Computed values

## GdCu2 (Imma), (110) surface
RPBE results
RPBE energy barrier for dissociative chemisorption of N₂(g): 1.20 eV
ΔE‡(N₂* dissociation, RPBE): 1.67 eV
RPBE energy of the N₂ dissociation transition state relative to the gas-phase molecule and clean surface: 1.20 eV
ΔE_ads of undissociated N₂ at the RPBE level: -0.47 eV
RPBE dissociative adsorption energy of N₂ (adjacent fragments): -0.37 eV

## GeSi alloy (Si fraction: 5%, dopant: Ga, doping level: 10^19.9/cm³, growth temperature: 850 °C)
Our DFT code (r2SCAN) results
decimal logarithm of the hole number density per cubic centimetre: 19.90

## MgAcSi (P6₃/mmc)
r2SCAN results
atomic volume: 27.5 Å3/atom

## NaOH (Pnma)
r2SCAN results
net magnetization: 0.00 μB per atom

## HfS2Cl2 (P-1)
HSE06+D3 results
net magnetization: 0.00 μB per atom

## Pt/Ru(0001) (ε = −1.5%, T = 50 °C, p = 100 Pa)
Our DFT code (PBE) results
lowest ΔE for place exchange with the second layer: 0.48 eV
E_act for O + H: 0.65 eV
energy barrier for the OH + H reaction: 0.25 eV
log₁₀(t_clean/s): -2.50

## GaLiSi₂N₄ (I-4)
r2SCAN, from the elastic constants results
compressional wave speed in the polycrystal: 9.64 km s⁻¹
transverse elastic wave velocity vt of the polycrystalline material: 5.69 km s⁻¹
θD from the elastic constants Cij: 864 K

## BFN (Fm-3m), neutral vacant oxygen site
r2SCAN results
change in net spin moment caused by a single vacancy: 0.14 μ_B

## SnS containing 10^18.82 Li atoms/cm³, grown at 450 °C and anion richness 1 (0 = anion-poor, 1 = anion-rich)
Our DFT code (r2SCAN) results
remark: in holes, at the solubility limit
log10 of the doping limit in cm⁻³: 20.45

## (100) PtCaSi₃ surface (I4mm)
r2SCAN results
electron work function: 4.13 eV

## GdK₅O₄ (Pmmn), compare: mixture
BEEF-vdW against the same mixture results
formation energy from competing phases (BEEF-vdW): -5 meV per atom

## Ir₂CsP₂ (I4/mmm)
r2SCAN results
net magnetization: 0.00 μB per atom

## Al₄LaBa (P6/mmm)
r2SCAN results
formation energy per atom: -0.39 eV per atom

## WS₂ containing 10^19.7 P atoms/cm³, grown at 900 °C and anion richness 0.6 (0 = anion-poor, 1 = anion-rich)
VASP (PBEsol with hybrid band edges) results
decimal logarithm of the hole number density per cubic centimetre: 18.01
acceptor level measured from the valence-band edge: 0.246 eV
solute supersaturation Δμ: 0.597 eV

## La3ZnO5Cl (P4/nmm)
r2SCAN results
D_calc: 6.15 g/cm^3
energy relative to competing phases: 50 meV per atom
cohesive energy of the solid: 6.05 eV per atom

## (11-20) YSrAsS surface (R3m)
r2SCAN results
surface energy σ: 1.04 J m-2

## zinc-doped GaSb with a dopant concentration of 10^18.6 cm⁻³, annealed at 400 °C after growth at 675 °C, an anion share of 0.85 and a hydrogen partial pressure of 10^−3 bar
VASP (PBEsol with hybrid band edges) results
remark: in holes, at the solubility limit
log10 of the doping limit in cm⁻³: 20.42

## Y5AgSn2 (Cmcm)
r2SCAN results
D_calc: 5.80 g/cm^3
energy relative to competing phases: 42 meV per atom
cohesive energy of the solid: 4.37 eV per atom
DOS at the Fermi level: 0.56 per eV per atom

## TcMo₃C₄ (P-6m2)
r2SCAN results
D_calc: 8.84 g/cm^3
energy relative to competing phases: 8 meV per atom
cohesive energy of the solid: 6.82 eV per atom
DOS at the Fermi level: 0.22 per eV per atom

## Mg₂I₃ (P-31m)
r2SCAN+rVV10 results
formation energy per atom: -0.85 eV per atom

## Ni₇La₃B₂ (R-3m)
r2SCAN results
atomic volume: 14.1 Å3/atom

## Al₆MgSiC₄O₄ (F-43m)
r2SCAN results
formation energy per atom: -1.49 eV per atom

## GaBaGeH (P3m1)
r2SCAN results
formation energy per atom: -0.62 eV per atom

## BeZnO₂ (Pna2₁)
r2SCAN+rVV10, averaged at 300 K results
average effective mass of holes: 2.33 m_0

## manganese(III) oxychloride (P2₁/m)
r2SCAN+rVV10 results
atomic volume: 16.4 Å3/atom

## Th₃PoO₈ (Pm-3m)
r2SCAN results
atomic volume: 14.4 Å3/atom

## In₄Co₂Sm₃ (P-6)
r2SCAN results
remark: 4f moments left out
largest site-resolved magnetic moment: 1.70 μ_B
magnetisation μ0M: 0.00 T
unsigned degree of spin polarisation at EF: 0.0 %
energy of the lowest non-ferromagnetic order relative to the ferromagnetic state: -61 meV per magnetic atom

## IrZnGa (Pnma)
r2SCAN results
formation energy per atom: -0.35 eV per atom

## Rh2Ir2Be3 (I4/mmm)
r2SCAN results
D_calc: 13.16 g/cm^3
energy relative to competing phases: 7 meV per atom
cohesive energy of the solid: 5.73 eV per atom
DOS at the Fermi level: 0.55 per eV per atom

## yttrium tungstate (R32)
r2SCAN results
atomic volume: 21.6 Å3/atom

## Cu₂TmSi₂ (I4/mmm)
r2SCAN results
remark: 4f moments left out
net magnetization: 0.00 μB per atom

## Ge2ON2 (Cmc21), (110) surface
HSE06, with the vacuum from r2SCAN results
HSE06 electron affinity: 3.46 eV
HSE06 ionization potential: 7.91 eV